Computed values

Task: estimate the r²SCAN result for copper thiophosphate (Cu$_{3}$PS$_{4}$) [No. 6].
Answer: enthalpy of formation -0.3 eV atom⁻¹

Q: What does GGA-PBE give for ScAlO3 [R3]?
A: The enthalpy of formation is -3.2 eV atom⁻¹.

Q: What does GGA-PBEsol give for Au$_{2}$NiAg [No. 216]?
A: The enthalpy of formation is 0.2 eV atom⁻¹.

Task: estimate the PET-OMat-S (machine-learned potential) result for RuFeNiAl [F-43m].
Answer: enthalpy of formation -0.3 eV atom⁻¹

Q: What does PBE+D3(BJ) give for CuScPCl [No. 160]?
A: The enthalpy of formation is -0.7 eV atom⁻¹.

Q: What does GGA-PBEsol give for Al2GaInSb4 [P1] (P1 configuration, 50% heteroatomic pairs)?
A: The enthalpy of formation is -0.1 eV atom⁻¹.

Experiment gives InTe (I4/mcm) a formation enthalpy of -17.2 kcal/mol (298 K).
Task: estimate the r²SCAN+D3(BJ) result for indium monotelluride (InTe) [No. 194] (remark: doubtful: it includes the strain energy of another functional's geometry).
Answer: enthalpy of formation -0.4 eV atom⁻¹

Q: What does GGA-PBEsol give for Hg4SSeTe2 [R3m, no. 160]?
A: The enthalpy of formation is -0.1 eV atom⁻¹.

Task: estimate the MACE-MPA-0 (machine-learned potential) result for Fe3NiSi8 [Pmmm].
Answer: enthalpy of formation -0.3 eV atom⁻¹

Task: estimate the r²SCAN result for MgCrO$_{2}$ [No. 166] (remark: not the ground state; doubtful: it includes the strain energy of another functional's geometry).
Answer: enthalpy of formation -2.1 eV atom⁻¹

Task: estimate the GGA-PBE result for ScAlCO [P63mc].
Answer: enthalpy of formation -1.7 eV atom⁻¹

Task: estimate the GGA-PBE result for Cd4TeSeS2 [Cm] (remark: doubtful: it includes the strain energy of another functional's geometry).
Answer: enthalpy of formation -0.6 eV atom⁻¹

Task: estimate the GGA-PBE result for HfZrTi$_{2}$N$_{4}$ [No. 160].
Answer: enthalpy of formation -1.7 eV atom⁻¹

Q: What does GGA-PBE give for ordered Al$_{0.75}$In$_{0.25}$N [No. 221] (remark: doubtful: it includes the strain energy of another functional's geometry)?
A: The enthalpy of formation is -0.8 eV atom⁻¹.

Q: What does vdW-DF-cx give for Pd$_{2}$Pt$_{2}$GeSi$_{3}$ [No. 6] (remark: doubtful: it includes the strain energy of another functional's geometry)?
A: The enthalpy of formation is -0.6 eV atom⁻¹.

Q: What does GGA-PBEsol give for HfZr$_{2}$GeO$_{8}$ [No. 21]?
A: The enthalpy of formation is -3.0 eV atom⁻¹.

Task: estimate the revPBE result for ordered Zr$_{0.25}$Ti$_{0.75}$O$_{2}$ [No. 115] (remark: doubtful: it includes the strain energy of another functional's geometry).
Answer: enthalpy of formation -3.0 eV atom⁻¹

Experimentally, HgCl (I4/mmm) has a formation enthalpy of -265.4 kJ/mol for Hg2Cl2 (298 K).
Task: estimate the DFT-LDA result for calomel (mercury(I) chloride).
Answer: enthalpy of formation -0.7 eV atom⁻¹

Task: estimate the GGA-PBE result for BiScAl$_{2}$O$_{6}$ [No. 146] (remark: doubtful: it includes the strain energy of another functional's geometry).
Answer: enthalpy of formation -2.5 eV atom⁻¹

Task: estimate the PW91 result for ZrCo$_{6}$Ge$_{3}$Si$_{3}$ [No. 187] (remark: doubtful: it includes the strain energy of another functional's geometry).
Answer: enthalpy of formation -0.3 eV atom⁻¹

Task: estimate the GGA-PBEsol result for Li2CuNbO4 [P-6m2].
Answer: enthalpy of formation -1.8 eV atom⁻¹

Q: What does GGA-PBE give for a 2D form of ZrMoS$_{4}$?
A: The enthalpy of formation is -1.0 eV atom⁻¹.

Q: What does GGA-PBE give for PtSnNb$_{2}$Se$_{8}$ [No. 156] (remark: doubtful: it includes the strain energy of another functional's geometry)?
A: The enthalpy of formation is -0.5 eV atom⁻¹.

Task: estimate the SCAN result for Ru4HfTaSi4 [P4/mmm].
Answer: enthalpy of formation -0.6 eV atom⁻¹

Q: What does revTPSS give for Pb$_{2}$HfZrO$_{6}$ [No. 87] (remark: doubtful: it includes the strain energy of another functional's geometry)?
A: The enthalpy of formation is -2.6 eV atom⁻¹.

Q: What does GGA-PBE give for PdNi$_{3}$GeSi$_{3}$ [No. 6]?
A: The enthalpy of formation is -0.4 eV atom⁻¹.

Task: estimate the GGA-PBE result for AlIn2GaO6 [R3].
Answer: enthalpy of formation -1.9 eV atom⁻¹

Q: What does GGA-PBE give for Fe5Mn3Pt2 [R-3m]?
A: The enthalpy of formation is 0.1 eV atom⁻¹.

Task: estimate the DFT-LDA result for W3MoS4Se4 [P3m1] (remark: doubtful: it includes the strain energy of another functional's geometry).
Answer: enthalpy of formation -0.8 eV atom⁻¹

Q: What does r²SCAN give for La2BiAl3O9 [#164]?
A: The enthalpy of formation is -3.1 eV atom⁻¹.

Q: What does DFT-LDA give for ZrHfO4 [P21/c] (remark: doubtful: it includes the strain energy of another functional's geometry)?
A: The enthalpy of formation is -3.9 eV atom⁻¹.

Q: What does GGA-PBE give for Al$_{4}$O$_{5}$ [No. 63] (remark: doubtful: it includes the strain energy of another functional's geometry)?
A: The enthalpy of formation is -2.5 eV atom⁻¹.